Computed values

formula  system  theory  remark  result
SiO2(101) (α-cristobalite, single SiOH: 4.9 nm⁻²)  surface O atom (bonded to H and Si, and to In of the adsorbate; donating an H bond to O; 0.1 Å below the adsorbate-free surface's top heavy atom) beside the adsorbed product of the step O-H* + InMe3 → O-InMe2* + CH4, 0.61 nm⁻² coverage  PBEsol ΔSCF on r2SCAN+rVV10 geometries  its lab check passed, but had no case like this; the product may have lower forms  O 1s binding energy (referenced to the vacuum level of the adsorbate-free surface, calibrated to one measured line) 538.97 eV; O 1s binding energy shift relative to the substrate peak 1.03 eV
AlN(10-10), with one NH2 on each top Al and one H on each top N  O atom (in C3H9AlNO; bonded to C and Al; accepting 2 H bonds from N) of the adsorbed product of the step N-AlMe(OiPr)* + NH3 → N-Al(NH2)(OiPr)* + CH4 (earlier: AlMe2(OiPr) monomer binds at N-H and loses Me as CH4), coverage 1.08 per nm²  r2SCAN ΔSCF on r2SCAN+rVV10 geometries  its lab check passed, but had no case like this; the product may have lower forms  O 1s binding energy (referenced to the vacuum level of the adsorbate-free surface, calibrated to one measured line) 535.37 eV
bare monoclinic-phase HfO2 (001) substrate  O atom (in C5H7O2; bonded to C, and to 2 Hf of the surface) of reacted acetylacetone (enol) (split into C5H7O2 (on Hf) and H (on O)), 0.95 nm⁻² coverage  PBEsol ΔSCF on r2SCAN+rVV10 geometries  its lab check passed, but had no case like this; the surface is metastable, as it has a lower form; other products may be lower  O 1s binding energy (referenced to the vacuum level of the adsorbate-free surface, calibrated to one measured line) 538.31 eV; O 1s binding energy shift relative to the substrate peak 2.13 eV
clean W(110)  O atom (in CH3O2S; bonded to S, and to W of the surface; one of 2 alike) of reacted MeSO3H (split into CH3O2S (on W) and OH (on W)), 0.88 nm⁻² coverage  r2SCAN ΔSCF on r2SCAN+rVV10 geometries  its lab check passed, but had no case like this; other products may be lower  O 1s core-level binding energy (CLBE, Fermi-level reference, aligned to one measured peak) 531.37 eV
MgO(100) (clean surface)  -  PBEsol ΔSCF on r2SCAN+rVV10 geometries  -  E_B(O 1s) (interior site ~2 Å deep, E_vac = 0, calibrated to one experimental line) 534.04 eV
InGaZnO4 (amorphous, bare surface)  O atom (in CHO2; bonded to C, and to Zn of the surface) of reacted HCOOH (split into CHO2 (on In and Zn) and H (on O)), 0.86 nm⁻² coverage  r2SCAN ΔSCF on r2SCAN+rVV10 geometries  its lab check passed, but had no case like this; one small patch, and a learned potential made the glass; other products may be lower  O 1s binding energy (referenced to the vacuum level of the adsorbate-free surface, calibrated to one measured line) 538.27 eV; O 1s binding energy shift relative to the substrate peak 2.23 eV; O 1s BE shift from the substrate line (initial-state part only) 1.03 eV; O 1s core-level shift from the substrate line (final-state part only) 1.20 eV
hydroxylated monoclinic ZrO2(-111), with 4.5 bridging OH per nm²  surface O atom (bonded to H and Zr, and to Ru of the adsorbate; 0.4 Å above the adsorbate-free surface's top heavy atom) beside intact adsorbed RuO4, coverage 0.75 per nm²  PBEsol ΔSCF on r2SCAN+rVV10 geometries  its lab check passed, but had no case like this; a bond of the surface opens  O 1s binding energy (referenced to the vacuum level of the adsorbate-free surface, calibrated to one measured line) 536.20 eV; O 1s binding energy shift relative to the substrate peak 1.37 eV
hydroxylated α-Al2O3(0001) (15.3 bridging OH/nm²)  surface O atom (bonded to 2 Al, and to Al of the adsorbate; accepting an H bond from O; 0.1 Å above the adsorbate-free surface's top heavy atom) beside the adsorbed product of the step O-SiMe3* + AlMe3 → O-AlMe2* + SiMe4 (earlier: SiMe3(NMe2) binds at O-H and loses NMe2 as HNMe2), 0.73 nm⁻² coverage  HSE06 ΔSCF on r2SCAN+rVV10 geometries  its lab check passed, but had no case like this; the product may have lower forms  O 1s binding energy (referenced to the vacuum level of the adsorbate-free surface, calibrated to one measured line) 533.99 eV; O 1s binding energy shift relative to the substrate peak -0.17 eV
ruthenium (0001) bearing a complete H adlayer in the fcc positions  O atom (bonded to Ru, and to Ru of the surface; one of 2 alike) of intact adsorbed RuO4, 0.99 nm⁻² coverage  r2SCAN ΔSCF on r2SCAN+rVV10 geometries  its lab check passed, but had no case like this; at best metastable, as a reacted form is lower  O 1s core-level binding energy (CLBE, Fermi-level reference, aligned to one measured peak) 529.37 eV
bare Si(100), with buckled dimers (p(2×2))  O atom (bonded to H and C) of intact adsorbed acetylacetone (enol), coverage 0.85 per nm²  PBEsol ΔSCF on r2SCAN+rVV10 geometries  at best metastable, as a reacted form is lower  O 1s binding energy (referenced to the vacuum level of the adsorbate-free surface, calibrated to one measured line) 537.05 eV
bare Mo(110)  O atom (bonded to C and Al, and to 2 Mo of the surface) of intact adsorbed AlMe2(OiPr), coverage 0.89 per nm²  r2SCAN ΔSCF on r2SCAN+rVV10 geometries  its lab check passed, but had no case like this; at best metastable, as a reacted form is lower  O 1s core-level binding energy (CLBE, Fermi-level reference, aligned to one measured peak) 532.10 eV
hydroxylated (111) surface of bixbyite-type In2O3 with a bridging OH coverage of 3.4 nm⁻²  surface O atom (bonded to 3 In, and to Hf of the adsorbate; 0.3 Å below the adsorbate-free surface's top heavy atom) beside the adsorbed product of the step O-H* + Hf(NMe2)4 → O-Hf(NMe2)3* + HNMe2, 0.56 nm⁻² coverage  PBEsol ΔSCF on r2SCAN+rVV10 geometries  its lab check passed, but had no case like this; the product may have lower forms  O 1s binding energy (referenced to the vacuum level of the adsorbate-free surface, calibrated to one measured line) 534.31 eV; O 1s binding energy shift relative to the substrate peak 0.25 eV